When V_Ag-mediated Co_Ag diffusion in cubic Ag (metallic silver) in Fm-3m (path: the lowest for long-range travel) is calculated with r2SCAN, the E_mig is 0.68 eV.
We ran non-spin-polarized r2SCAN+rVV10//rev-vdW-DF2 in VASP on SiH2I2* → SiH2I* + I* on the (111) surface of CoSi2 (remark: the same calculation in rev-vdW-DF2 missed its lab check; these minima needn't be the lowest) and found that its forward reaction barrier relative to the local minimum directly before the TS is 0.154 eV and its reverse activation barrier from the local minimum immediately after the transition state is 1.319 eV.
We ran ωB97M-V on the gas-phase reaction TiEt4 + HF → TiEt3F + C2H6 and found that its absolute value of the TS imaginary frequency is 122 cm-1, its F···H separation in the TS structure for the bond undergoing scission is 0.999 Å, its Ti···C separation in the TS structure for the bond undergoing scission is 2.203 Å, its length of the incipient C-H bond at the first-order saddle point is 1.668 Å and its length of the incipient Ti-F bond at the first-order saddle point is 2.328 Å.
When an Al atom (bonded to 4 O at 1.73 to 1.85 Å; 2.0 Å from the defect's centre; 1.4 Å into the amorphous Al2O3 from the interface) at an O vacancy (charge +2; 0.5 Å into the amorphous Al2O3 from the interface) in a stack of amorphous HfO2 on an amorphous Al2O3 substrate is calculated with HSE06 ΔSCF (remark: atoms' shifts narrowly missed their lab check; one small model of the interface; includes a wider rearrangement of the stack; the frozen core made Al's shifts 12% off in test molecules), the E_B(Al 2p, with defect) − E_B(Al 2p, same atom without defect) is 1.04 eV.
We ran optB88-vdW//r2SCAN+rVV10 on the reaction RuO4 → RuO3* + O* at a full inhibitor layer of acetylacetone (enol) (bound by Hacac → C5H7O2* + ½ H2; 2.5 per nm²), less one molecule per cell, on bare Ru(0001) slab (1.57 nm² supercell) (remark: not checked against measurements; other bonds change too) and found that its adsorbed-product state energy with respect to the isolated reactants is -5.37 eV.
When a Ga atom (bonded to 4 O; 3.92 Å from the defect) at interstitial H (charge -1; as H on metal; nearest metals In at 1.9 Å, In at 2.1 Å, In at 2.8 Å, In at 2.8 Å and Zn at 2.9 Å) in amorphous InGaZnO4 of low density (4.75 g/cm³) is calculated with LAK on r2SCAN geometries (remark: such values missed their lab check; a learned potential made the glass; the structure isn't a minimum in HSE06; usually not the lowest form at this charge), the ⁷¹Ga quadrupolar coupling constant C_Q is 17.8 MHz.
We ran r2SCAN on silicon diffusing interstitially in trigonal Ta2C (ditantalum carbide) in P-3m1 and found that its Q_Bader(Si), lowest-energy state is -0.74 e, its μ(Si) in the lowest-energy state is 0.0 μ_B, its ΔV_rel (ground state) is 14.0 Å^3, its shortest Si–Ta interatomic distance in the most stable configuration is 2.32 Å and its shortest Si–C interatomic distance in the most stable configuration is 2.53 Å.
When trigonal Ag5Pb2O6 in P-31m (r²SCAN geometry) is calculated with PBEsol + Boltzmann transport with a constant mean free path (remark: the same calculation in r2SCAN missed its lab check), the apparent carrier density 1/(e·abs(⟨R_H⟩)) at 295 K is 0.698 ×10²² cm⁻³ and the μ_H(295 K) per nm of mean free path is 1.79 cm2/V·s.
We ran r2SCAN+rVV10 on one Cu atom on free-standing pristine monolayer h-BN, at 6% biaxial tension (at the transition state for passing through) and found that its energy required to deform the sheet is 6.46 eV.
We ran r2SCAN+rVV10//rev-vdW-DF2 on the dissociation of adsorbed Al(N(CH3)2)Br into adsorbed Al(N(CH3)2) and adsorbed Br on the Al-terminated Al3Ta(110) surface (remark: this method puts whole depositions too far uphill) and found that its reaction energy for separately adsorbed reactants and products is 0.85 eV.
When the dissociation of rearranged GeHI3⁺ into GeHI2 and I⁺ in the gas phase is calculated with ωB97M-V//ωB97X-D3(BJ) (remark: not checked against measurements), the dissociation energy (T = 0 K) is 3.57 eV.
We ran HISS on Si on N's site in wurtzite AlN in P63mc (net spin 2 μB at charge +3 and 3 μB at charge +2) (remark: one charge is never the lowest (negative U); the spin is unsure; a lower electronic state was found; such values missed their lab check) and found that its vertical transition energy for radiative electron capture, initial charge state +3 is 2.28 eV, its E_opt (vertical), electron photoionization to the conduction band from charge +2 is 6.53 eV, its E_em for hole capture at q = +2 (vertical, if radiative) is 0.09 eV and its E_opt (vertical), hole photoionization to the valence band from charge +3 is 4.34 eV.
We ran ωB97M-V//ωB97X-D3(BJ) on gaseous RhI3⁺ (rearranged, cation of: rhodium triiodide) (remark: a ground state's spin is unsure) and found that its lowest-energy spin multiplicity is 2.
We ran ωB97M-V//r2SCAN+rVV10 on the reaction Ni* + 2 Cl* + H2O(g) → Ni vacancy + NiCl(OH)(g) + HCl(g) at a top Ni atom (originally bonded to 5 Cl) on (10-14) NiCl2 surface (1.44 nm² surface cell) (remark: r2SCAN+rVV10 missed its lab check on which materials etch) and found that its overall reaction energy per removed atom is 4.29 eV.
We ran LAK on r2SCAN geometries on a Ga atom (bonded to 4 O and 1 H; to 5 O without the defect; 2.01 Å from the defect) at an O vacancy holding one H (charge +1; as H on metal; the missing O was bonded to 3 Ga; nearest metals Ga at 1.7 Å, Ga at 2.0 Å, Ga at 2.0 Å, Ga at 2.9 Å and Ga at 3.1 Å) in a-Ga2O3 (remark: such values missed their lab check; a learned potential made the glass) and found that its ⁷¹Ga quadrupolar coupling constant C_Q is 14.3 MHz.
We ran ωB97M-V//PBE0-D3(BJ) on the gas-phase reaction ZnMe2(C2H4) → ZnMe2 + C2H4 (remark: not checked against measurements; a ligand is only loosely held) and found that its bond-breaking enthalpy at 298 K is 7.5 kJ/mol, its ΔG (298 K, 1 bar) is -21 kJ/mol, its ΔG (500 K, 1 bar) is -43 kJ/mol and its ΔG (700 K, 1 bar) is -66 kJ/mol.
We ran r2SCAN+rVV10 on a shorted capacitor of wurtzite GaN (0001) between Pt(111) electrodes (8 cation planes thick, fcc Pt strained to fit the film, abrupt single-domain model, at the interface that the polarization points toward) (remark: not checked against measurements) and found that its areal density of Ga(film)–Pt(electrode) contacts is 19.0 per nm², its minimum Ga(film)–Pt(electrode) interatomic distance d_min is 2.47 Å and its mean contact distance d(Ga_film–Pt_electrode) is 2.65 Å.
We ran HSE06-D3(BJ)//r2SCAN+rVV10 on N,N-dimethylaniline adsorbed on model SiOCH: methylated a-SiO2, 2.8 Si-CH3 nm⁻², 1.4 OH nm⁻² (1.45 nm² supercell) (remark: not checked against measurements; one patch of a glass that a learned potential made; the slab may have a lower form) and found that its adsorption energy for molecular (undissociated) adsorption, negative if favorable is -0.98 eV.
When Ga/GaN(10-10) (single adatom, bare surface) is calculated with transition-state theory on PBEsol with r2SCAN+rVV10's prefactor (remark: the same calculation in r2SCAN+rVV10 missed its lab check on barriers), the surface-diffusion hop rate per path, second-lowest-barrier direction, 25 °C is 7.3e-05 s⁻¹, the surface-diffusion hop rate per path, second-lowest-barrier direction, 100 °C is 0.17 s⁻¹, the surface-diffusion hop rate per path, second-lowest-barrier direction, 250 °C is 1100 s⁻¹ and the surface-diffusion hop rate per path, second-lowest-barrier direction, 400 °C is 150000 s⁻¹.
We ran HSE06 ΔSCF on r2SCAN geometries on the Au_In defect in bixbyite diindium trioxide (charge +2, on the In site with 6 O at 2.18 Å, atom: Au with 6 O at 2.03 Å, part of the defect) (remark: such values missed their lab check, which had only other elements; the frozen core may make Au's shifts too large) and found that its Au 4f core-level shift with respect to Au_In in the 0 charge state is 3.13 eV.
We ran r2SCAN on F in place of O in the a-SiO2 stack between W(110) electrodes, with an added 1.8 O/nm² (distance to the outermost electrode plane 3.0 Å, interface 1, neighbours: 1 Si, 2 W, sheet density 8.8×10¹³ cm⁻²) (remark: one site in one model; the defect moves or rebonds away from this site) and found that its Bader charge transfer from defect to electrode, in electrons gained by the electrode is 0.56, its nearest-neighbor distance of the F atom, to Si is 1.58 Å and its Bader charge of the F atom is -0.89 e.
We ran r2SCAN+rVV10 on a slab model of the monoclinic HfO2 (111) surface (P21/c, free-standing, 3 cation layers) (4 O replaced by 2 F apiece on each surface per 49 Å² cell) (remark: not checked against measurements) and found that its diagonal component of the surface stress tensor along the 7.26 Å cell edge (tension positive) is -0.92 N/m, its tension-positive surface stress at right angles to the cell's 7.26 Å side is 0.33 N/m and its absolute shear surface stress along the 7.26 Å lattice vector is 1.30 N/m.
When a full inhibitor layer of diethyl sulfide (bound by Et2S → C2H5S* + C2H5*) on clean TiN(100) surface (grafting density 2.2 molecules/nm², 1.78 nm² simulation cell) is calculated with optB88-vdW//r2SCAN+rVV10 (remark: r2SCAN+rVV10 missed its lab check on layers' densities and losses), the mean energy of reaction per molecule is -1.40 eV and the reaction energy for returning the most weakly bound molecule to the layer is -1.35 eV.
When the In_Si–C_i center in diamond cubic elemental silicon (charge 0, spin 1/2, about Cs symmetry, nucleus: Si with 4 Si at 2.32 to 2.36 Å, 3.36 Å from the atom with the most spin, mean of 2 alike) is calculated with PBEsol on HSE06 geometries (remark: sensitive to the k-mesh; the isotropic part lacks core polarization), the isotropic part of the ²⁹Si hyperfine tensor is -33.8 MHz and the axial spin-dipolar term b of the ²⁹Si A-tensor (A∥ = a_iso + 2b) is -1.97 MHz.
We ran r2SCAN ΔSCF on r2SCAN+rVV10 geometries on an F atom (bonded to C; one of 2 alike) of gaseous difluoromethane (CH2F2) (in the isolated-molecule limit) and found that its F 1s core-electron binding energy (CEBE) relative to vacuum after calibration to a single measured line is 693.71 eV, its F 1s core-level shift (CLS) from the line of F bound to H in gas-phase HF is -0.60 eV, its initial-state contribution to the F 1s core-level shift relative to F bonded to H in gas-phase HF is 0.52 eV and its final-state component ΔE_final of the F 1s shift from F bonded to H in HF gas is -1.12 eV.
We ran RPBE on r2SCAN geometries on Mn solute in cubic TaC (tantalum(IV) carbide) in Fm-3m (Δμ_i ≤ 0 and vacancy E_f ≥ 0 as the only bounds on the rich limits, no limits from other compounds) (remark: the same calculation in r2SCAN missed its lab check) and found that its equilibrium E_a for C-vacancy-assisted diffusion from the ground-state site, Ta-rich is 5.05 eV and its equilibrium E_a for C-vacancy-assisted diffusion from the ground-state site, C-rich is 6.29 eV.
When the Zn_Ti defect in cubic strontium titanium trioxide in Pm-3m is calculated with HSE06 (remark: a charge may not be stable), the highest stable charge state is 2 e.
When the reaction CH* → C* + H* on Si-terminated C49-TiSi2(021) (axes a < c < b) is calculated with r2SCAN+rVV10//rev-vdW-DF2 (remark: the same calculation in rev-vdW-DF2 missed its lab check), the transition-state energy relative to the adsorbed reactant is 1.67 eV.
When L12 ZrIr3 in Pm-3m (r²SCAN geometry) is calculated with LAK, the ρλ at constant λ is 8.74 ×10⁻¹⁶ Ω m².
When hydrogen interstitial close to the amorphous HfO2/amorphous In3GaZn2O8 interface (host a-In3GaZn2O8, depth from interface 1: 3.0 Å, bonded neighbors: 1 O at q = +1, 1 Hf and 1 Zn at q = -1, Fermi level: VBM of a-In3GaZn2O8, reservoir: H2 molecules) is calculated with r2SCAN (remark: one site in one model; its depth differs with its charge; not checked against measurements), the E_f (q = -1) is 2.53 eV.
When an O atom (bonded to 4 Zn; 3.34 Å from the defect) at an O vacancy (charge 0; the missing O was bonded to 2 In and 2 Zn; nearest metals Zn at 1.6 Å, Zn at 1.8 Å, In at 1.9 Å, In at 2.8 Å and Zn at 2.9 Å) in a-In-Zn-O (cation ratio In:Zn = 1:3) is calculated with HSE06 on r2SCAN geometries (remark: such values missed their lab check; a learned potential made the glass; the sign means little, as η is near 1), the ¹⁷O NMR quadrupolar coupling parameter C_Q is 2.57 MHz.
When a single In_Si defect 2.5 Å beneath the Si-terminated t-MoSi2(112) surface is calculated with rev-vdW-DF2 (remark: this method missed its lab check on pure metals), the reaction energy of In-for-Si substitution by InH3 gas, with 3/2 H2(g) and solid Si as by-products is 0.34 eV and the energy of the impurity at this site relative to the same kind of site 4.4 Å deep (negative means more stable here) is 0.28 eV.